1. bare Ru(0001) surface, reaction Hf(NMe2)4 → Hf(NMe2)3* + NMe2* (Hf(NMe2)4 = tetrakis(dimethylamido)hafnium) at a full inhibitor layer of N,N-dimethylaniline (bound by PhNMe2 → C8H10N* + ½ H2; 1.9 per nm²), surface cell area 1.57 nm²: optB88-vdW//r2SCAN+rVV10 (remark: not checked against measurements; from a constrained structure, not a true saddle; the inhibitors move aside, over an unknown barrier) E_TS − E(separated reactants) 1.40 eV, activation energy from the adsorbed state 2.46 eV, inhibitor-induced shift in transition-state energy (inhibited minus uninhibited surface, each at its best site) 3.96 eV
2. amorphous Si3N4 with 4.3 NH2 and 4.3 NH per nm², reaction [C4H10O3Si]H* + Hf(NMe2)4 → [C4H10O3Si]Hf(NMe2)3* + HNMe2 (Hf(NMe2)4 = tetrakis(dimethylamido)hafnium) at a full inhibitor layer of butyltrihydroxysilane (bound by Si(nBu)(OH)3 + NH2* → SiC4H11O3* + NH3; 3.4 per nm²), less one molecule per cell,, 1.16 nm² cell: rev-vdW-DF2//r2SCAN+rVV10 (remark: not checked against measurements; an unconfirmed saddle; its edge-sharing tetrahedra may be unusually reactive; one patch of a glass that a learned potential made; the reference layer relaxed to a lower form; the slab has a lower form) E_TS − E(separated reactants) -1.02 eV, activation energy from the adsorbed state 0.18 eV
3. bare W(110), reaction WCl5 → WCl4* + Cl* at a full inhibitor layer of acetylacetone (enol) (bound by Hacac → C5H7O2* + ½ H2; 2.7 per nm²), less one molecule per cell,, 1.48 nm² cell: optB88-vdW//r2SCAN+rVV10 (remark: not checked against measurements) E_TS − E(separated reactants) -5.28 eV, activation energy from the adsorbed state 0.26 eV, adsorbed-product state energy with respect to the isolated reactants -5.27 eV
4. amorphous SiO₂ with 4.1×10¹⁴ OH/cm², reaction O-H* + HfCp2Me2 → O-Hf(C5H5)2Me* + CH4 (HfCp2Me2 = bis(cyclopentadienyl)dimethylhafnium) at a full inhibitor layer of acetic acid (bound by AcOH + OH* → C2H3O2* + H2O; 3.4 per nm²), less one molecule per cell,, surface cell area 1.45 nm²: rev-vdW-DF2//r2SCAN+rVV10 (remark: not checked against measurements; one patch of a glass that a learned potential made; the slab has a lower form) E_TS − E(separated reactants) -0.02 eV, activation energy from the adsorbed state 0.68 eV, inhibitor-induced shift in transition-state energy (inhibited minus uninhibited surface, each at its best site) 0.70 eV, adsorbed-product state energy with respect to the isolated reactants -1.89 eV, ΔE, separated reactants → separated products -2.20 eV
5. amorphous Al₂O₃ with 7.2×10¹⁴ OH/cm², reaction Ru(tmm)(CO)3 → Ru(tmm)(CO)2* + CO (Ru(tmm)(CO)3 = tricarbonyl(trimethylenemethane)ruthenium) at a full inhibitor layer of butylphosphonic acid (bound by BuPO3H2 + OH* → PC4H10O3* + H2O; 5.4 per nm²), surface cell area 1.11 nm²: optB88-vdW//r2SCAN+rVV10 (remark: not checked against measurements; a structure isn't fully relaxed; a surface atom is drawn up, over an unknown barrier; from a constrained structure, not a true saddle; one patch of a glass that a learned potential made; the reference layer relaxed to a lower form; the slab has a lower form) E_TS − E(separated reactants) 15.06 eV, activation energy from the adsorbed state 15.80 eV, inhibitor-induced shift in transition-state energy (inhibited minus uninhibited surface, each at its best site) 14.49 eV
6. amorphous HfO₂ with 6.7×10¹⁴ OH/cm², reaction [C2H5O]* + MoO2Cl2 → Cl* + [C2H5O]MoO2Cl at a full inhibitor layer of ethanol (bound by EtOH + OH* → C2H5O* + H2O; 5.9 per nm²), surface cell area 1.19 nm²: r2SCAN+rVV10 (remark: not checked against measurements; from a constrained structure, not a true saddle; one patch of a glass that a learned potential made; the constraint may raise the top) E_TS − E(separated reactants) -0.33 eV, activation energy from the adsorbed state 0.21 eV
7. amorphous SiOCN (hydrogen content 11 at.%, cell composition Si₄₀O₄₀N₁₈C₁₀H₁₄), reaction Si-O + HF → Si-F + H-O of one molecule with one Si-O bond, attack at Si bearing 3 O and 1 C, leaving O attached to 2 Si with a bond angle of 144°, at one 1.64 Å bond selected for a low-energy product: rev-vdW-DF2 on r2SCAN+rVV10 geometries (remark: barely checked against measurements; the glass is a bond-switching model; probably about 0.2 eV too low, to judge by coupled cluster on molecules) energy of the transition state with respect to the separated reactants (free molecule and glass) 0.90 eV, energy barrier relative to the most stable pre-reaction complex at the bond 0.40 eV
8. clean TiN(100), reaction [C6H5S]* + Ru(EtCp)2 → EtCp* + [C6H5S]Ru(EtCp) (Ru(EtCp)2 = bis(ethylcyclopentadienyl)ruthenium) at a full inhibitor layer of benzenethiol (bound by PhSH → C6H5S* + ½ H2; 2.8 per nm²), surface cell area 1.78 nm²: r2SCAN+rVV10 (remark: not checked against measurements; from a constrained structure, not a true saddle; the constraint may raise the top; the products lie above the transition state) E_TS − E(separated reactants) 1.99 eV